Zr₃HfC₂Si₂ (Pm) was studied in MACE-MPA-0 (machine-learned potential), where its θ_D from elastic constants equals 450.3 K.